Compound, System, Method, Remark, Result
SiHF₃* → SiF₃* + H* on Ir(211), -, harmonic transition-state theory on RPBE//rev-vdW-DF2, "it probably has a faster way to split; DFT didn't follow the whole path; the reactant is unbound in this method, so this means little", "200 °C forward rate constant, log10(k/s⁻¹) 2.3; 300 °C forward rate constant, log10(k/s⁻¹) 3.9; 400 °C forward rate constant, log10(k/s⁻¹) 5.1"
the reaction CH3C* → CH3* + C* on Al-terminated Al3Ti(110), -, harmonic transition-state theory on rev-vdW-DF2, this method missed its lab check on barriers, "200 °C forward rate constant, log10(k/s⁻¹) -5.2; 300 °C forward rate constant, log10(k/s⁻¹) -2.0; 400 °C forward rate constant, log10(k/s⁻¹) 0.2"
reaction Ru(PhEt)(chd)* → Ru(chd)* + PhEt* on Ru(0001) precovered with 1.3 PhEt per nm², "1.59 nm² cell, PhEt: ethylbenzene, chd: 1,3-cyclohexadiene", harmonic transition-state theory on optB88-vdW//rev-vdW-DF2, "the same calculation in rev-vdW-DF2 missed its lab check on clean surfaces' barriers; the saddle is mainly another motion than the bond's breaking; may be too fast, as any rise to the separated fragments isn't counted", "200 °C forward rate constant, log10(k/s⁻¹) 2.5; 300 °C forward rate constant, log10(k/s⁻¹) 4.4; 400 °C forward rate constant, log10(k/s⁻¹) 5.8"
the reaction Rh(Me-amd)(CO)* → Rh(CO)* + Me-amd* on Rh(111), "Me-amd: N,N'-dimethylacetamidinate", harmonic transition-state theory on optB88-vdW//rev-vdW-DF2, the same calculation in rev-vdW-DF2 missed its lab check on barriers, "200 °C forward rate constant, log10(k/s⁻¹) 7.1; 300 °C forward rate constant, log10(k/s⁻¹) 8.2; 400 °C forward rate constant, log10(k/s⁻¹) 9.0; log10 of the reverse rate constant in s⁻¹ at 300 °C, per site at unit coverages 11.9"
dissociation of adsorbed COOH into adsorbed CO₂ and H on the Al/Ir-terminated IrAl(110) surface, -, harmonic transition-state theory on optB88-vdW//rev-vdW-DF2, the same calculation in rev-vdW-DF2 missed its lab check on barriers, "200 °C forward rate constant, log10(k/s⁻¹) 5.7; 300 °C forward rate constant, log10(k/s⁻¹) 7.0; 400 °C forward rate constant, log10(k/s⁻¹) 7.9; log10 of the reverse rate constant in s⁻¹ at 300 °C, per site at unit coverages 5.8"
the reaction H2* → 2 H* on Mo(110) precovered with 1.1 C6H6 per nm², 1.75 nm² cell, harmonic transition-state theory on rev-vdW-DF2, this method missed its lab check on clean surfaces' barriers, "200 °C forward rate constant, log10(k/s⁻¹) 13.0; 300 °C forward rate constant, log10(k/s⁻¹) 13.1; 400 °C forward rate constant, log10(k/s⁻¹) 13.1; log10 of the reverse rate constant in s⁻¹ at 300 °C, per site at unit coverages 4.4; log10(reaction probability per collision from the gas) at 300 °C, site blocking by the layer ignored 0.0"
decomposition of adsorbed CH₃C(CH₃)N to adsorbed CH₃C(CH₂)N and adsorbed H on the silicon-terminated (101̄1) face of hexagonal MoSi₂, -, harmonic transition-state theory on optB88-vdW//rev-vdW-DF2, the same calculation in rev-vdW-DF2 missed its lab check on barriers, "200 °C forward rate constant, log10(k/s⁻¹) 0.9; 300 °C forward rate constant, log10(k/s⁻¹) 2.9; 400 °C forward rate constant, log10(k/s⁻¹) 4.2; log10 of the reverse rate constant in s⁻¹ at 300 °C, per site at unit coverages 3.9"
CH₃C(C)CH* → CH₃CC* + CH* on Al/Sc-terminated Al₃Sc(111), -, harmonic transition-state theory on rev-vdW-DF2, this method missed its lab check on barriers, "200 °C forward rate constant, log10(k/s⁻¹) 0.0; 300 °C forward rate constant, log10(k/s⁻¹) 2.4; 400 °C forward rate constant, log10(k/s⁻¹) 4.0; log10 of the reverse rate constant in s⁻¹ at 300 °C, per site at unit coverages 7.8"
the reaction (Cp)* → cyclo[CCHCHCHCH]* + H* on N/Ti-terminated TiN(100), -, harmonic transition-state theory on rev-vdW-DF2, this method missed its lab check on barriers, "200 °C forward rate constant, log10(k/s⁻¹) -9.1; 300 °C forward rate constant, log10(k/s⁻¹) -5.4; 400 °C forward rate constant, log10(k/s⁻¹) -2.8; log10 of the reverse rate constant in s⁻¹ at 300 °C, per site at unit coverages 8.2"
dissociation of adsorbed CH₃NH into adsorbed CH₂NH and H on the Al/Ni-terminated NiAl(110) surface, -, harmonic transition-state theory on RPBE//rev-vdW-DF2, -, "200 °C forward rate constant, log10(k/s⁻¹) 0.8; 300 °C forward rate constant, log10(k/s⁻¹) 2.8; 400 °C forward rate constant, log10(k/s⁻¹) 4.3; log10 of the reverse rate constant in s⁻¹ at 300 °C, per site at unit coverages 7.9"
the reaction CH3CH* → CH2CH* + H* on Al-terminated γ-TiAl(110), -, harmonic transition-state theory on r2SCAN+rVV10//rev-vdW-DF2, the same calculation in rev-vdW-DF2 missed its lab check on barriers; the slab's lower magnetic state isn't used, "200 °C forward rate constant, log10(k/s⁻¹) 1.7; 300 °C forward rate constant, log10(k/s⁻¹) 3.6; 400 °C forward rate constant, log10(k/s⁻¹) 5.0; log10 of the reverse rate constant in s⁻¹ at 300 °C, per site at unit coverages 3.7"
the reaction SiCH3* + H* → CH4* + Si* on Ni(111), -, harmonic transition-state theory on optB88-vdW//rev-vdW-DF2, the same calculation in rev-vdW-DF2 missed its lab check on barriers, "log10 of the site-normalized forward rate constant in s⁻¹ at unit coverages, 200 °C -10.3; log10 of the site-normalized forward rate constant in s⁻¹ at unit coverages, 300 °C -6.2; log10 of the site-normalized forward rate constant in s⁻¹ at unit coverages, 400 °C -3.3; log10 of the reverse rate constant in s⁻¹ at 300 °C, per site at unit coverages -2.2"
splitting of surface-bound Mo(NH₂)Cl into surface-bound Mo(NH)Cl and one hydrogen adatom on the (001) face of beta-Mo₂N terminated by molybdenum and nitrogen, -, harmonic transition-state theory on rev-vdW-DF2, this method missed its lab check on barriers; the program warned about an electronic state, "200 °C forward rate constant, log10(k/s⁻¹) 3.1; 300 °C forward rate constant, log10(k/s⁻¹) 4.9; 400 °C forward rate constant, log10(k/s⁻¹) 6.2"
the reaction Al(CH3CH(CH2)CH3)2* → Al(CH3CH(CH2)CH3)* + CH3CH(CH2)CH3* on Al-terminated θ-CuAl2(001), -, harmonic transition-state theory on r2SCAN+rVV10//rev-vdW-DF2, the same calculation in rev-vdW-DF2 missed its lab check on barriers, "200 °C forward rate constant, log10(k/s⁻¹) 11.3; 300 °C forward rate constant, log10(k/s⁻¹) 11.5; 400 °C forward rate constant, log10(k/s⁻¹) 11.6; log10 of the reverse rate constant in s⁻¹ at 300 °C, per site at unit coverages 9.6"
CH₂NH(ads) → CHNH(ads) + H(ads) on Si-terminated tetragonal WSi₂(112), -, harmonic transition-state theory on RPBE//rev-vdW-DF2, -, "200 °C forward rate constant, log10(k/s⁻¹) 2.1; 300 °C forward rate constant, log10(k/s⁻¹) 4.0; 400 °C forward rate constant, log10(k/s⁻¹) 5.3; log10 of the reverse rate constant in s⁻¹ at 300 °C, per site at unit coverages 5.2; log10 γ at 300 °C, γ = reaction probability per gas-surface collision -3.7"
the reaction Al(C2H5)F* → Al(C2H5)* + F* on Al-terminated RuAl(100), -, harmonic transition-state theory on rev-vdW-DF2, this method missed its lab check on barriers, "200 °C forward rate constant, log10(k/s⁻¹) 4.5; 300 °C forward rate constant, log10(k/s⁻¹) 6.0; 400 °C forward rate constant, log10(k/s⁻¹) 7.0; log10 of the reverse rate constant in s⁻¹ at 300 °C, per site at unit coverages 10.5"